Computed values

Task: estimate the r²SCAN with HSE06 band edges + a polaron self-interaction correction result for an Al dopant on a Zr site in ZrSiO4 (space group I4_1/amd, #141) (remark: a charge may not be stable; this method missed its lab check on levels).
Answer: E_ZPL (electron capture, initial charge 0) 5.20 eV, dFC (electron capture, initial charge state 0) 1.19 eV, mean phonon energy ħω for electron capture at q = 0 74 meV, lower bound on the HR factor for electron capture at charge 0 15.9, classical electron capture barrier ΔEb (initial charge 0) 3.40 eV and luminescence band width at room temperature for capture of an electron by the defect with charge 0 0.74 eV